DFT results

| formula | symmetry | system | theory | remark | formation energy [eV] |
|---|---|---|---|---|---|
| YAsTe | No. 129 | neutral Y monovacancy ($\mathrm{V_{Y}}$), vs. pure elements, 48 atoms/cell | MS-PBEl | doubtful: it includes the strain energy of another functional's geometry | 5.92 |